Simulation summary

Formula	Case	Theory	Remark	Result
slab model of the tetragonal ZrO$_{2}$ (101) surface (P42/nmc, free-standing, 5 cation layers)	orientation given for a 3.6 × 3.6 × 5.2 Å bulk cell, each surface with 4 NH in place of 4 O per 45 Å²	LDA on r2SCAN+rVV10 geometries	not checked against measurements; sensitive to the arrangement of H	absolute difference in E$_{vac}$ between the top and bottom surfaces 0.01 eV
freestanding (100)-oriented HfO$_{2}$ thin film 6 cation layers thick, cut from the ferroelectric orthorhombic Pca2_1 phase	bulk P along [001], HCl surface density of 2 per 25 Å² on each of the two faces	r2SCAN on r2SCAN+rVV10 geometries	not checked against measurements; sensitive to the arrangement of H	absolute difference in E$_{vac}$ between the top and bottom surfaces 0.00 eV
free-standing α-Al$_{2}$O$_{3}$(10-10) slab (corundum, R-3c) with 12 cation layers	orientation given for a 4.8 × 4.8 × 13.0 Å bulk cell, each surface with 3 NH in place of 3 O per 62 Å²	r2SCAN on r2SCAN+rVV10 geometries	not checked against measurements; sensitive to the arrangement of H	absolute difference in E$_{vac}$ between the top and bottom surfaces 0.00 eV
a free-standing (100) film of 6 cation layers cut from monoclinic (P21/c) Hf0.5Zr0.5O2	Hf and Zr in alternate planes, with 1 H2O taken up on each face per 27 Å² cell	HSE06 on r2SCAN+rVV10 geometries	not checked against measurements; sensitive to the arrangement of H	absolute difference in E$_{vac}$ between the top and bottom surfaces 0.01 eV; ΔIP vs. bare film (bulk VBM reference, mean of both surfaces) -0.89 eV
free-standing α-Ga$_{2}$O$_{3}$(01-12) slab (corundum, R-3c) with 8 cation layers	indexing cell 5.0 Å × 5.0 Å × 13.4 Å, H$_{2}$O uptake of 3 per 27 Å² per side	PBEsol on r2SCAN+rVV10 geometries	not checked against measurements; some molecules are loosely bound and turn easily; sensitive to the arrangement of H	absolute difference in E$_{vac}$ between the top and bottom surfaces 0.01 eV
isolated TiO$_{2}$(112) slab of 6 cation layers cleaved from bulk anatase (I41/amd)	with 1 adsorbed HCl per face in a 29 Å² surface unit cell	r2SCAN+rVV10	not checked against measurements; sensitive to the arrangement of H	absolute difference in E$_{vac}$ between the top and bottom surfaces 0.01 eV; ΔIP vs. bare film (bulk VBM reference, mean of both surfaces) 0.55 eV
unsupported ultrathin film of rutile-phase SnO$_{2}$ (P42/mnm) consisting of 6 cation planes parallel to (100)	2×1 supercell, 2 HF adsorbed on each surface per 30 Å² cell	r2SCAN on r2SCAN+rVV10 geometries	not checked against measurements; sensitive to the arrangement of H	absolute difference in E$_{vac}$ between the top and bottom surfaces 0.00 eV
freestanding ZnO thin film with (10-10) orientation and 6 cation layers derived from the wurtzite structure (P63mc)	2×1 supercell, 2 HCl adsorbed on each surface per 34 Å² cell	r2SCAN on r2SCAN+rVV10 geometries	not checked against measurements; sensitive to the arrangement of H	absolute difference in E$_{vac}$ between the top and bottom surfaces 0.00 eV
a free-standing (11-20) film of 10 cation layers cut from wurtzite (P63mc) GaN	with 1 HCl taken up on each face per 29 Å² cell	PBEsol on r2SCAN+rVV10 geometries	not checked against measurements; sensitive to the arrangement of H	absolute difference in E$_{vac}$ between the top and bottom surfaces 0.00 eV